Computed values

We ran LDA on SiCl3 (#148) (at p = 1 GPa) and found that its average volume per atom is 24 Å3/atom. We ran PBEsol on Na3Ag3Bi2 (#166) and found that its calculated electronic band gap is 0.0 eV.